Calculated properties

WC gives wurtzite MgTe (10-10) (t$_{film}$ = 8.0 Å) an ionisation energy of 5.87 eV.
DFT (PBE) predicts that a (100)-oriented surface of stishovite (SiO$_{2}$) (#136) (t$_{film}$ = 12.6 Å) has an ionisation energy of 8.56 eV. Measurements on SiO2 (amorphous) find an ionisation energy of 9.4 eV.
DFT-LDA gives NaAlAsI (110) (#69) (t$_{film}$ = 5.9 Å) an ionisation energy of 4.57 eV.
DFT (PBEsol) predicts that a 2D sheet of As$_{4}$Se$_{3}$S$_{3}$ (remark: doubtful) has an ionisation energy of 5.82 eV.
DFT (PBEsol) gives B4 MgO (10-10) (t$_{film}$ = 14.3 Å) an ionisation energy of 5.46 eV. When MgO (Fm-3m) is measured, the ionisation energy is 9.1 eV (UPS).
DFT-LDA gives a 2D sheet of Ga$_{2}$TeSe (remark: doubtful) an ionisation energy of 5.12 eV.
DFT-LDA predicts that the (010) surface of Sc4AlInN6 (C2/m) (14.0 Å film) has an ionisation energy of 3.79 eV.
DFT (PBEsol) gives a sheet of SnPtSe4 an ionisation energy of 5.45 eV.